Simulation summary

* reaction AlH2(Cp)* → AlH2* + (Cp)* on Al-terminated Al3Ti(110): r2SCAN+rVV10//rev-vdW-DF2 (remark: this method puts whole depositions too far uphill) ΔE_rxn (species adsorbed separately) 0.58 eV
* alpha-quartz silica in P3_221, no. 154, substitutional aluminum impurity at the silicon site, charge 0, spin 1/2, about C1 symmetry, nucleus: O with 2 Si at 1.60 to 1.62 Å, 2.57 Å from the atom with the most spin: PBEsol on HSE06 geometries (remark: HSE06, which gave the structure, may spread the hole too far) ¹⁷O isotropic hyperfine coupling constant -1.03 MHz, anisotropic ¹⁷O hyperfine coupling constant b (A∥ = a + 2b) -12.9 MHz, nuclear quadrupole coupling constant of ¹⁷O -4.87 MHz, Voronoi spin population of the atom 0.078 electrons
* the aqueous oxidation of the Ga-As bond of Ga(OH)2(H2O)-AsH2 (a cluster model of GaAs) by H2O2, 1 further explicit water, etchant at 1 mol/L, multistep oxidation: ωB97M-V/SMD//B3LYP-D4 (remark: this method missed its lab check; B3LYP-D4 and ωB97M-V disagree, so the saddle may be misplaced; probably too high, as this functional overestimates saddles with a long O-O bond; the metal has fewer neighbors than in many solids, so may react far more easily than its film; the metal may hold too few waters; ωB97M-V's barriers on metals are below measured ones) largest free energy barrier at 25 °C measured from the reactants or any preceding minimum 117.2 kJ/mol, log10 of the per-bond transition state theory rate in s⁻¹ at 25 °C in 1 M etchant -7.7
* isolated neutral Te–Ta atom pair, lowest electronic state found, relative to the separate atoms: scalar-relativistic Hartree-Fock (remark: not checked against measurements; lacks spin-orbit coupling, which matters here) pair interaction energy at an interatomic distance of 1.8 Å 10.99 eV, pair interaction energy at an interatomic distance of 2 Å 3.089 eV, pair interaction energy at an interatomic distance of 2.2 Å -0.420 eV
* the gas-phase dissociation InCl2(StBu) → InCl(StBu) + Cl: B2GP-PLYP-D3(BJ)//ωB97X-D3(BJ) (remark: not checked against measurements) bond cleavage energy at 0 K 3.75 eV
* bare W(110), reaction Hf(NMe2)4 → C8H23HfN4* + H* (by C-H scission; Hf(NMe2)4 = tetrakis(dimethylamido)hafnium) at a full inhibitor layer of (diethylamino)trimethylsilane (bound by SiMe3(NEt2) → SiC7H18N* + ½ H2; 2.0 per nm²), less one molecule per cell,, 1.48 nm² cell, gas at 10 Pa: transition-state theory on rev-vdW-DF2//r2SCAN+rVV10 (remark: not checked against measurements; an unconfirmed saddle; with estimated vibrations) log10 of the net turnover frequency in s⁻¹ at 150 °C, neglecting competing reactions 4.1, log10 of the net turnover frequency in s⁻¹ at 250 °C, neglecting competing reactions 4.1, log10 of the net turnover frequency in s⁻¹ at 350 °C, neglecting competing reactions 3.3
* loss of one H atom from adsorbed CH3N(CH)CH2 to the Al/Rh-terminated RhAl(110) surface, leaving CH3N(CH)CH* and H*: harmonic transition-state theory on optB88-vdW//rev-vdW-DF2 (remark: the same calculation in rev-vdW-DF2 missed its lab check on barriers) log₁₀ of the forward rate constant kf (s⁻¹) at 200 °C 5.3, log₁₀ of the forward rate constant kf (s⁻¹) at 300 °C 6.6, log₁₀ of the forward rate constant kf (s⁻¹) at 400 °C 7.5, log10 of the reverse rate constant in s⁻¹ at 300 °C, per site at unit coverages 8.5
* Si(100)-(2×1), with one Cl on each dimer atom, surface Si atom (bonded to 3 Si, and to C of the adsorbate; 1.9 Å below the adsorbate-free surface's top heavy atom) beside reacted AlMe2(OiPr) (split into C4H10AlClO (with Cl from the slab, with no bond to the surface) and CH3 (on Si)), coverage 0.85 per nm²: HSE06 ΔSCF on r2SCAN+rVV10 geometries (remark: its lab check passed, but had no case like this; other products may be lower) Si 2p3/2 binding energy (referenced to the vacuum level of the adsorbate-free surface, calibrated to one measured line) 105.26 eV, Si 2p3/2 relative binding energy (substrate line set to zero) 0.19 eV
* isolated neutral C–Tc atom pair, lowest electronic state found, head-on collision, by centre-of-mass energy: scalar-relativistic PBE0 (remark: not checked against measurements) distance of closest approach at 1 eV 1.247 angstrom, distance of closest approach at 3 eV 1.212 angstrom, distance of closest approach at 10 eV 1.123 angstrom, distance of closest approach at 30 eV 0.988 angstrom, distance of closest approach at 100 eV 0.800 angstrom, distance of closest approach at 300 eV 0.605 angstrom
* alpha-Al2O3 in R-3c, interstitial Ru, net spin 2 μB at charge +4 and 1 μB at charge +3: DFT-HSE06 (remark: the same atoms are lower as another defect; it has rearranged away from the named sites; an unsure charge correction; such values missed their lab check) reorganisation energy λ for q = +4, starting at the q = +3 equilibrium geometry 1.03 eV, mean number of phonons emitted (Huang–Rhys factor) on relaxing in charge state +4 from the charge +3 geometry 13, effective mode energy in charge state +4, one-dimensional +4/+3 configuration coordinate 64 meV, reorganisation energy λ for q = +3, starting at the q = +4 equilibrium geometry 1.09 eV, mean number of phonons emitted (Huang–Rhys factor) on relaxing in charge state +3 from the charge +4 geometry 14, effective mode energy in charge state +3, one-dimensional +4/+3 configuration coordinate 67 meV
* amorphous multicomponent oxide with In, Ga and Zn cations in a mole ratio of 2:3:1, O atom (bonded to 3 Ga; 2.83 Å from the defect) at an O vacancy holding one H (charge -1; as H on metal; the missing O was bonded to 1 In, 2 Ga and 1 Zn; nearest metals Zn at 1.5 Å, Ga at 1.8 Å, Ga at 2.1 Å, Zn at 2.6 Å and In at 3.6 Å): HSE06 on r2SCAN geometries (remark: such values missed their lab check; a learned potential made the glass; metals trap two of the electrons, and in HSE06 such forms are almost never as stable as charge +1) ¹⁷O NMR quadrupolar coupling parameter C_Q 5.31 MHz
* freestanding Hf0.5Zr0.5O2 membrane with (111) faces and 6 cation layers, derived from the polar oIII polymorph (Pca2_1), polar axis c, Hf and Zr in alternate planes, with 1 × (OH⁻ added on the positive face and H⁺ added on the negative face) per 45 Å² cell: r2SCAN+rVV10 (remark: not checked against measurements) average cation–OH bond length for 2-fold coordinated OH on the negative polar surface 2.20 angstrom, Bader charge averaged over OH species bonded to 2 cations at the surface with negative bound charge -0.71 e
* pseudomorphic Cu/W(100), 2 monolayers: r2SCAN+rVV10 (remark: the slab's magnetism may be an artefact) electron work function 3.67 eV, minimum first-layer–substrate W distance 2.66 angstrom, mean Bader charge per first-layer atom -0.23 e, size of the outermost atomic layer's Hirshfeld spin moment, per atom 0.00 Bohr magnetons, Ed − EF of the surface layer -2.46 eV
* gas-phase dissociative ionization e⁻ + ZrCl3(OtBu) → ZrCl3⁺ + OtBu + 2 e⁻: ωB97M-V//ωB97X-D3(BJ) (remark: not checked against measurements) thermodynamic threshold energy at 0 K 13.02 eV
* beta-Si3N4 in P63/m, P on Si's site next to interstitial H, net spin 0 μB at charge +2 and 1 μB at charge +1, in a metastable form at charge +2: DFT-r2SCAN (remark: it has rearranged away from the named sites; one charge is never the lowest (negative U); the pair isn't bound at some charges) configuration coordinate displacement ΔQ for the +2/+1 transition 1.90 amu^½ Å, max. atomic displacement, +2/+1 1.16 angstrom
* amorphous Ga2O3, O atom (neighbours Ga at 1.88 Å (which has 5 O), Ga at 1.92 Å (4 O), Ga at 1.99 Å (6 O)), defect-free, quenched sample 4, 1 eV broadening, energy scale calibrated to ZnO's measured peak: r2SCAN with half a core hole (remark: such values missed their lab check; a learned potential made the glass) leading-edge position of the O K-edge XAS at σ_abs = 0.25 Mb 532.58 eV, center of gravity of the O K-edge absorption from 528 to 548 eV 539.50 eV, 1st peak energy in O K-XANES (of 4 peaks) 535.4 eV, hν at the 2nd of 4 O K-edge absorption maxima 538.0 eV, O K-edge photoabsorption peak location (no. 3 of 4) 540.2 eV, O K-edge XANES peak energy (peak 4 of 4) 546.8 eV
* CCHCHCCHO/Rh(211) adsorption system: rev-vdW-DF2 shortest adsorbate-to-substrate C–Rh bond distance 1.99 angstrom, shortest adsorbate-to-substrate O–Rh bond distance 2.03 angstrom, longest C–C bond in the adsorbed species 1.46 angstrom, longest intra-adsorbate C-H bond length 1.11 angstrom, intramolecular C–O bond length of the adsorbed species 1.30 angstrom
* aqueous-phase oxidation of GeH2(SiH3)-SiH3 (a cluster representing SiGe) at the Ge-Si bond by the ClO⁻ ion, 3 further explicit waters, etchant at 1 mol/L, an alternative to the lowest path found, multistep oxidation: r2SCAN-D4/SMD//B3LYP-D4 (remark: this method missed its lab check; ωB97M-V's barriers for Ge and SiGe are far above those from measured etch rates) largest free energy barrier at 25 °C measured from the reactants or any preceding minimum 41.8 kJ/mol
* dissociative electron capture by gaseous SiF3(OAc) to give SiF2(OAc)⁻ and atomic fluorine: ωB97M-V//ωB97X-D3(BJ) (remark: not checked against measurements) thermodynamic threshold energy at 0 K 4.37 eV
* bare (111)-oriented copper surface, surface Cu atom (bonded to 9 Cu, and to I of the adsorbate; level with the adsorbate-free surface's top heavy atom; one of 4 alike) beside intact adsorbed SiH2I2, coverage 1.14 per nm²: RPBE ΔSCF on r2SCAN+rVV10 geometries (remark: its lab check passed, but had no case like this; partly dissociated, with a bond stretched by over 18%; at best metastable, as a reacted form is lower) Cu 2p3/2 core-level binding energy relative to EF (calibrated against one experimental peak) 932.72 eV, Cu 2p3/2 relative binding energy (substrate line set to zero) -0.09 eV
* cluster of 3 Pt atoms on a WS2 monolayer, unreacted with the surface: rev-vdW-DF2 (remark: the same calculation in r2SCAN+rVV10 missed its lab check) energy of the heaped or upright form less the flat-lying form -0.76 eV
* monoclinic ZrO2, space group P21/c, doped with barium (6.25% of cation sites) and containing 3.12% compensating oxygen vacancies, stress-free, one quasi-random Zr30Ba2O62 cell: HSE06 on r2SCAN+rVV10 geometries (remark: not checked against measurements) top of the occupied states relative to that of the polar Pca2_1 phase, anion-aligned -0.04 eV, CBM position referenced to the CBM of the polar Pca21 phase, using anion alignment 0.04 eV
* cobalt monosilicide (110) surface in P2_13, no. 198, outer planes as cut: Co/Co/CoSi/Si at depths of 0.0/0.2/0.9/1.5 Å: optB88-vdW//rev-vdW-DF2 (remark: not checked against measurements) E_vac − EF 4.74 eV; vs experimental value: CoSi (P213): work function = 4.87 eV (polycrystal)
* Ce-substituted ZrO2 (monoclinic, P21/c) with a Ce cation fraction of 6.25%, clamped to the polar phase's (001) plane at -2% biaxial strain, in its own lowest orientation, one quasi-random Zr30Ce2O64 cell: HSE06 on r2SCAN+rVV10 geometries (remark: not checked against measurements) energy referenced to the polar Pca21 film -35.6 meV per formula unit